First-principles data

At the r²SCAN molecular dynamics level, a struck O lattice atom in HfO2 (192-atom monoclinic baddeleyite cell at 0 K, a < b < c setting, β = 99°, one event with 22.6 eV transferred to an atom bound to 3 Hf, knocked approximately 3° away from [010] and 40° away from a bonded neighbour, with the O atom 2.5 Å ahead lying 1.2 Å off the initial line of flight) shows a number of hafnium vacancies remaining of 0.00, a number of oxygen vacancies remaining of 1, a number of surviving interstitials, off-site atoms and antisites of 2, a number of same-species replacements of 1 and a final PKA displacement of 3.8 Å.